Calculated properties

the reaction CH2NH* → CH2* + NH* on Al-terminated D023-ZrAl3(110); rev-vdW-DF2; C-N distance in the transition state (breaking bond): 2.07 Å; magnitude of the transition state's imaginary frequency (rigid slab): 420 cm-1; net Bader charge on the adsorbate in the transition state: -1.87 e; zero-point correction to the forward barrier: -0.13 eV
gas-phase ion-pair formation e⁻ + Ru(NH2)(hfac)(CO)2 → Ru(NH2)(hfac)(CO)⁻ + CO⁺ + e⁻, hfac: hexafluoroacetylacetonato; r2SCAN-D4//ωB97X-D3(BJ) (remark: not checked against measurements); thermochemical threshold energy at 0 K: 13.17 eV
2H-MoS<sub>2</sub>:Sb (P63/mmc, 6.25% S-site substitution, [Sb] = 2.3×10²¹ cm⁻³), periodically doped bulk layered solid, neutral dopants, cell held at the pristine r2SCAN+rVV10 size and shape, no spin-orbit interaction; LAK on r2SCAN+rVV10 geometries (remark: not checked against measurements; its carriers are neither clearly free nor bound); energy of the conduction valley at K relative to the band edge (undoped host): 0.039 eV
4H-silicon carbide, arsenic incorporated on the silicon sublattice complexed with magnesium incorporated on the silicon sublattice, 4H polytype, charge +1, spin 1, on the hexagonal site of Si and the quasi-cubic site of Si, about Cs symmetry, nucleus: Mg with 4 C at 2.07 to 2.13 Å, part of the defect, 2.13 Å from the atom with the most spin; r2SCAN on HSE06 geometries (remark: the isotropic part lacks core polarization); isotropic ²⁵Mg hyperfine coupling a: 4.61 MHz; axial ²⁵Mg hyperfine coupling b (A∥ = a + 2b): 1.60 MHz
gaseous GaI3, name: gallium triiodide; G0W0@ωB97X-D3(BJ)//ωB97X-D3(BJ); binding energy of occupied level 1 (counted from the highest, with levels of like energy grouped): 9.8 eV
beta-gallium(III) oxide [C2/m], lithium incorporated on the gallium sublattice, charge +1, spin 3/2, on the Ga site with 4 O at a mean 1.84 Å, about Cs symmetry, nucleus: O with 3 Ga at 1.85 to 2.01 Å, 4.91 Å from the atom with the most spin, mean of 2 alike; hybrid DFT (HSE06) (remark: the ground state is unsure); principal ¹⁷O hyperfine value (smallest in size): -3.78 MHz; principal ¹⁷O hyperfine value (middle in size): -3.86 MHz; principal ¹⁷O hyperfine value (largest in size): -29.2 MHz; core-polarization part of the isotropic ¹⁷O hyperfine coupling: 7.13 MHz
ZnO (zinc(II) oxide) [P6<sub>3</sub>mc], wurtzite phase, under uniaxial tensile stress in the [2-1-13] direction; DFT (r2SCAN); transverse strain (perpendicular to the load and to [01-10], at 20.6% tensile strain): -16.6 %
tetragonal STO [I4/mcm], silver incorporated on the titanium sublattice, total magnetization (μB): 1 for q = -2, 0 for q = -3; DFT (r2SCAN) (remark: depends on the cell's size; may include a distortion of the host itself; such values missed their lab check); emission width at 0 K (hole capture at charge -3): 0.43 eV
Zn-Si co-doped h-BN-like AlN (16.7% Zn, 16.7% Si of cation sites), constrained to be planar, in-plane lattice fixed to that of wurtzite (0001) at +1% biaxial strain, one Al<sub>32</sub>Zn<sub>8</sub>Si<sub>8</sub>N<sub>48</sub> special quasirandom structure; DFT (PBEsol) (remark: not checked against measurements); energy relative to the wurtzite film: 405.5 meV per formula unit
Al(N(CH3)2)2(dmap) adsorbed on Al-terminated NiAl(100), dmap: 1-dimethylamino-2-propoxide; rev-vdW-DF2; shortest bond from adsorbate Al to surface Al: 2.49 Å; shortest bond from adsorbate O to surface Al: 1.92 Å; shortest bond from adsorbate N to surface Al: 2.04 Å; longest C-C bond length within the adsorbate: 1.53 Å; Al-O bond length within the adsorbate: 1.93 Å; C-O bond length within the adsorbate: 1.46 Å
pyridine adsorbed on Ge(100)-(2×1), with one SH and one H on each dimer, and every SH on the same side of the row, coverage 0.78 per nm², reacted: C5H6N (with H from the surface, unbound); HSE06-D3//r2SCAN+rVV10 (remark: not checked against measurements; other products may be lower); reactive adsorption energy from the gas (negative if exothermic): -0.79 eV
interstitial O near the interface of SiO2 on 4H-SiC(1-100), 0.0 Å into the 4H-SiC from interface 2, bonded to 2 Si at charge +1, bonded to 2 Si at charge -2; TASK (remark: one site in one model; its rebonding leaves an atom further out short of a bond; the defect moves or rebonds away from this site; its depth differs with its charge; the same calculation in HSE06 missed its lab check); effective correlation energy U (charge 0): 3.15 eV; effective correlation energy U (charge -1): -1.40 eV
added Rh atom in a-As<sub>2</sub>Se<sub>3</sub>, charge state q = +1, arithmetic mean over cells; DFT (r2SCAN) (remark: a learned potential made the glass; the guest binds to a flaw of the glass in some cells); Bader charge of Rh (at the start of migration): 0.18 e; net spin moment (at the start of migration): 0.0 μB; distance from Rh to its nearest atom (at the start of migration): 2.40 Å; strain energy of the glass (at the start of migration): 2.19 eV
TaN [P-62m], ε-phase structure, in tension along [2-1-10], other stresses relaxed; DFT (r2SCAN); volume change (at 20.9% tensile strain): 12.3 %; volume change (at 21.2% tensile strain): 12.5 %; volume change (at 22.5% tensile strain): 13.4 %
the second transition state in the aqueous cleavage of the Si-N bond of SiF2-NH in the ring SiF2NH(SiH2NH) (a cluster model of silicon nitride) by H3PO4, 3 further explicit waters, etchant at 1 mol/L, associative path; at this point: 2 H transfers; B3LYP-D4/C-PCM; Si-N distance (bond to the leaving group): 1.806 Å; magnitude of the imaginary frequency: 871 cm-1
Si(111) slab with every first-layer Si singly terminated by H, C atom (in C2H2F3O2; bonded to 3 F and C) of reacted CF3COOH (turned into C2H2F3O2 (with H from the slab, on Si)), coverage 0.87 × 10¹⁴ cm⁻²; r2SCAN ΔSCF on r2SCAN+rVV10 geometries (remark: not checked against measurements; other products may be lower); core-level C 1s binding-energy shift (relative to C bonded to 3 F and C in gaseous CF3COOH): -2.10 eV; initial-state part of the C 1s shift (relative to C bonded to 3 F and C in gaseous CF3COOH): -0.71 eV; final-state (screening) part of the C 1s shift (relative to C bonded to 3 F and C in gaseous CF3COOH): -1.39 eV